Calculated properties

1. zinc blende AlN co-doped with 4.17% Mg and 2.08% V on the cation sites, zero external stress, random alloy modelled by one Al45Mg2VN48 SQS: r²SCAN+rVV10 V per cation 21.02 Å³
2. reaction Ni(tmeda)Cl2* + H* → Ni(tmeda)Cl* + HCl* on Ni-terminated δ-Ni2Si(100) (axes b < a < c), tmeda: tetramethylethylenediamine: harmonic transition-state theory on RPBE//rev-vdW-DF2 (remark: only an estimate, as no saddle converged) log10 of the forward reaction rate per site in s⁻¹ at unit coverages and 200 °C 2.3, log10 of the forward reaction rate per site in s⁻¹ at unit coverages and 300 °C 4.5, log10 of the forward reaction rate per site in s⁻¹ at unit coverages and 400 °C 6.1, log10 of the reverse reaction rate per site in s⁻¹ at unit coverages and 300 °C 3.0
3. PdBi2 in I4/mmm, at the r2SCAN equilibrium geometry: DFT-PBEsol (remark: without dispersion, so weakly bound layers or chains may lie too far apart; the lattice has imaginary phonons at 295 K in one or more functionals) ρ₀λ product along a (constant mean free path approximation) 11.7 ×10⁻¹⁶ Ω m², resistivity–mean free path product for transport along c, constant-λ approximation 14.0 ×10⁻¹⁶ Ω m², resistivity × mean free path (constant MFP, based on direction-averaged conductivity) 12.4 ×10⁻¹⁶ Ω m²
4. ZnTe, O_Te, chemical potentials referenced to the elemental phases: DFT-HSE06 (remark: not checked against measurements) defect formation energy at mid-gap -0.39 eV, stable charge state q at midgap EF 0.00 e, formation energy at the VBM for charge state 0 -0.39 eV, formation energy at the VBM for charge state -2 3.42 eV
5. magnesium-doped HfO2, antipolar orthorhombic phase (Pbca), 3.12% of cation sites doped, 1.56% of oxygen sites vacant as compensation, Hf31MgO63 SQS supercell, one configuration, matched to the polar phase's (111) plane at 0% biaxial strain, own lowest-energy orientation: DFT-r2SCAN (remark: not checked against measurements) shortest lattice parameter of the pseudocubic cell 5.016 Å, intermediate edge length of the pseudocubic cell 5.071 Å, length of the longest pseudocubic cell edge 5.237 Å
6. zircon-type HfSiO4, Ta_Hf: DD-RSH-CAM (remark: spin-orbit coupling matters here, and is left out; less sure for a partly filled d or f shell; this method missed its lab check) E(+/0) - E_VBM 5.62 eV, donor ionization energy (+/0) 3.24 eV, acceptor ionization energy (0/-) 7.36 eV, E_CBM - E(0/-) 1.50 eV
7. Ga-doped wurtzite Al0.67Sc0.33N with Ga on 16.7% of cation sites, (0001) film, +3% epitaxial strain, one Al24Sc16Ga8N48 SQS supercell, single-domain state: r²SCAN+rVV10 (remark: this method missed its lab check) substrate-clamped piezoelectric constant d33,f in the out-of-plane direction 21.65 pm/V
8. the reaction CH3F* → CH3* + F* on Al/Rh-terminated RhAl(110): harmonic transition-state theory on RPBE//rev-vdW-DF2 log10 of the reverse reaction rate per site in s⁻¹ at unit coverages and 300 °C -1.1, common logarithm of the reaction probability per molecule striking the surface from the gas at 300 °C -8.9
9. slab model of the orthorhombic Pca21 HfO2 (111) surface (free-standing, 5 cation layers), polar c axis, coverage of 1 H2O per 45 Å² on each face: one-shot HSE06 on r²SCAN+rVV10 orbitals and geometries (remark: not checked against measurements; sensitive to the arrangement of H) IP − IP_bare (each from the bulk valence band edge and averaged over both faces) -0.07 eV
10. an adlayer of SiH3 on Mo(111), 1.2 nm² cell: r²SCAN+rVV10//rev-vdW-DF2 average formation energy per adsorbate with respect to SiH4 and H2 gases, 0.8 adsorbates/nm² -2.98 eV, average formation energy per adsorbate with respect to SiH4 and H2 gases, 5.0 adsorbates/nm² -3.29 eV, average formation energy per adsorbate with respect to SiH4 and H2 gases, 5.8 adsorbates/nm² -3.31 eV
11. In single atom on free-standing 1L 1T-PtSe2 with one V_Pt: r²SCAN+rVV10 (remark: this method missed its lab check; may not be converged) transition-state energy for penetration relative to the free atom -1.85 eV, ETS for penetration vs. bulk In 0.80 eV, energy of the penetration transition state referenced to the adatom on the pristine sheet -0.12 eV
12. reaction Ru(cyclo[CCHCHCHCHCH])(chd)* → Ru(chd)* + cyclo[CCHCHCHCHCH]* on Al-terminated RuAl(100), chd: 1,3-cyclohexadiene: harmonic transition-state theory on r²SCAN+rVV10//rev-vdW-DF2 (remark: the same calculation in rev-vdW-DF2 missed its lab check on barriers; the saddle has no imaginary mode on a rigid slab) base-10 logarithm of the forward reaction rate constant in s⁻¹ at 200 °C 2.3, base-10 logarithm of the forward reaction rate constant in s⁻¹ at 300 °C 4.1, base-10 logarithm of the forward reaction rate constant in s⁻¹ at 400 °C 5.4, log10 of the reverse reaction rate per site in s⁻¹ at unit coverages and 300 °C 6.0
13. amorphous InGaZnO4 of low density (5.24 g/cm³), O atom (neighbours Zn at 1.92 Å (which has 3 O), Zn at 1.94 Å (4 O), In at 2.08 Å (5 O); 2.77 Å from the defect) at interstitial H (charge -1; as H on metal; nearest metals Zn at 1.8 Å, In at 1.9 Å, In at 2.8 Å, Ga at 2.8 Å and In at 3.1 Å): HSE06 ΔSCF on r²SCAN geometries (remark: not checked against measurements; a learned potential made the glass; usually not the lowest form at this charge; without the cell's charged background, about 0.2 eV higher per unit of positive charge) O 1s XPS binding energy shift vs. the mean over O atoms in the defect-free film -0.80 eV
14. gas-phase oxidative addition Ru(acac)2(CO) + HCl → RuH(acac)2Cl(CO), acac: acetylacetonate: ωB97X-D3(BJ) (remark: a species has a lower, rearranged form) charge on the ruthenium centre in the product by Hirshfeld partitioning 0.51 e
15. reaction Si(CH3)2(N(CH3)2)* → N(CH3)2* + Si(CH3)2* on W(110): r²SCAN+rVV10//rev-vdW-DF2 (remark: the same calculation in rev-vdW-DF2 missed its lab check) ETS − EIS, with the adsorbed reactant as initial state 0.73 eV
16. Rh(C2H5)Cl2 adsorbed on the Rh(111) surface: r²SCAN+rVV10//rev-vdW-DF2 (remark: the same calculation in rev-vdW-DF2 missed its lab check; the slab's lower magnetic state isn't used) formation energy (reference phases: Rh(s), CH4(g), HCl(g), H2(g)) -0.60 eV